DFT results

With DFT-r2SCAN, we obtain for GeSi3 [P3m1] (ε_biax = +2.4% in the (0001) plane) a lattice parameter a of 3.959 Å, a unit-cell parameter c of 6.353 Å, a density of 3.022 g/cm^3, an average nearest-neighbor distance ⟨d_NN⟩ of 2.394 Å, a minimum first-shell distance around Ge of 2.423 Å and a longest Ge–X distance (X = first-shell neighbor) of 2.423 Å. With DFT-HSE06, we obtain for GaAlSb2 [P3m1] (under uniaxial strain of -1% in the [0001] direction) a lattice parameter a of 4.348 Å, a unit-cell parameter c of 7.075 Å, a density of 4.877 g/cm^3, an average nearest-neighbor distance ⟨d_NN⟩ of 2.656 Å, a minimum first-shell distance around Al of 2.659 Å and a longest Al–X distance (X = first-shell neighbor) of 2.667 Å.